Calculated properties

Task: estimate the HSE03 result for NbW<sub>5</sub>Mo [Fmm2, No. 42] (+1.5% biaxial strain in the (001) plane).
Answer: mean density of states in a window of roughly ±0.2 eV centred on E<sub>F</sub> 0.357 states/eV per atom